Calculated properties

formula; theory; first product's Hirshfeld charge on gallium [e]; d(O–H) of the new bond in the second product [Å]; Mayer bond order of the second product's new oxygen–hydrogen bond; O Hirshfeld charge (product 2) [e]
gas-phase abstraction pathway from Ga(C2H5)3 + O to Ga(C2H4)(C2H5)2 + OH; ωB97X-D3(BJ); 0.42; 0.98; 0.99; -0.17